compound	system	theory	remark	result
amorphous In-Ga-Zn oxide (In:Ga:Zn = 5:1:3)	O atom (bonded to 2 In and 1 Ga at 1.82 to 2.18 Å), defect-free, quenched sample 3	HSE06 on r2SCAN geometries	such values missed their lab check; a learned potential made the glass	¹⁷O quadrupolar coupling constant C_Q 5.75 MHz
amorphous oxide with a metal composition of In:Ga:Zn = 1:1:4	Zn atom (neighbours O at 1.92, 1.95, 1.99 and 2.12 Å; nearest metal Ga at 2.87 Å; 2.28 Å from the defect) at an O vacancy holding one H (charge 0; as H on metal; the missing O was bonded to 4 Zn; nearest metals Zn at 1.5 Å, Zn at 2.3 Å, Zn at 2.9 Å, Zn at 3.1 Å and Zn at 3.2 Å)	LAK on r2SCAN geometries	a learned potential made the glass; it may ionize in a larger cell; this form is never the stable one in HSE06	integrated s spin density within the atom's PAW sphere 0.002 electrons; atomic p spin population (PAW sphere) 0.003 electrons; d component of the site-projected spin magnetisation (PAW sphere) 0.008 electrons
B1 magnesium monoxide	Au on the Mg site (Au_{Mg}), charge state -1, free-carrier scattering neglected, defect concentration 1 × 10²⁰ cm⁻³	r2SCAN + T-matrix and Boltzmann transport	this method missed its lab check on dopants that give free carriers; may not be converged in the phonon mesh	κ_L (300 K, defect mass perturbation only) 41.5 W/mK
the gas-phase reaction MoCl5(NH3) → MoCl5 + NH3	-	PBE0-D3(BJ)	-	Mo-N bond distance to the departing ligand in the reactant complex 2.288 Å; total WMBO to the leaving ligand 0.38; compliance-based force constant of the bond that breaks 114 N/m; QTAIM charge of the leaving ligand in the reactant 0.16 e; D_e (frozen fragment geometries) 148 kJ/mol
hydroxylated monoclinic-phase HfO2 (001), bridging OH site density 7.6 per nm²	reaction O-H* + Si2Cl6 → O-Si(SiCl3)Cl2* + HCl (first ligand exchange; SiCl3 = trichlorosilyl), 1.06 nm² supercell	ωB97M-V//r2SCAN+rVV10	r2SCAN+rVV10 missed its lab check on barriers; a higher saddle may lie on the way; a lower path may exist	activation barrier from the adsorbed state 1.97 eV; ΔE_TS with reactants at infinite separation as reference -0.43 eV; reverse barrier from an intermediate 1.82 eV; energetic span of the reaction path, desorption included (largest rise from any state to a later one) 1.97 eV
[TaO(OH)3(H2O)2](aq) + C2H8O7P2 ⇌ [Ta(C2H6O7P2)(OH)3(H2O)](aq) + 2 H2O	ligand, in any protonation state: 1-hydroxyethane-1,1-diphosphonate	PBE0-D3(BJ)/SMD//B3LYP-D4 with no outer waters	not checked against measurements, and ωB97M-V/SMD's mean absolute error on binding constants is 8.1 log units	base-10 logarithm of the equilibrium constant at 25 °C 17.3
the gas-phase reaction YCp2(SiMe3) → YCp2 + SiMe3	-	a collision-limit estimate on ωB97M-V//PBE0-D3(BJ)	not checked against measurements	upper limit of log10 k∞ (k∞ in s⁻¹) at 200 °C -9.8; upper limit of log10 k∞ (k∞ in s⁻¹) at 300 °C -4.8; upper limit of log10 k∞ (k∞ in s⁻¹) at 400 °C -1.3
Cu (111), bare	reaction Ru(EtCp)2 → C14H17Ru* + H* (by C-H scission; Ru(EtCp)2 = bis(ethylcyclopentadienyl)ruthenium) at a full inhibitor layer of butanethiol (bound by BuSH → C4H9S* + ½ H2; 6.1 per nm²), less one molecule per cell,, 1.48 nm² slab cell, gas phase at 10 Pa	transition-state theory on rev-vdW-DF2//r2SCAN+rVV10	not checked against measurements; an unconfirmed saddle; with estimated vibrations	Arrhenius activation energy of the reaction from the adsorbed state at 250 °C 2.41 eV; log k (base 10, k in s⁻¹) for the surface reaction from the adsorbed state at 250 °C -9.4; log10 of the reverse rate constant in s⁻¹ at 250 °C 7.8; log10 of the reaction probability per impingement at T = 250 °C -22.1